PBEsol ΔSCF on HSE06 geometries predicts that a Si atom (bonded to 2 Si at 2.36 Å and 1 Ge at 2.47 Å; 2.1 Å from the defect's centre; 0.7 Å into the Si from the interface) at a Ge vacancy (charge -1; spin moment 1 μB; 0.7 Å into the Si0.5Ge0.5 from the interface) in a stack of commensurately grown Si$_{0.5}$Ge$_{0.5}$ on the (001) surface of silicon (remark: atoms' shifts narrowly missed their lab check; one small model of the interface; includes a wider rearrangement of the stack; atoms move off their sites; the frozen core made Si's shifts 12% too large in test molecules; includes this model's interface dipole) has a Si 2p core-level shift in the initial-state approximation, relative to the average for atoms inside the Si$_{0.5}$Ge$_{0.5}$ in the absence of the defect of -0.36 eV and a contribution of final-state effects to the silicon 2p XPS peak shift from the mean position inside the Si$_{0.5}$Ge$_{0.5}$ without the defect of -0.36 eV.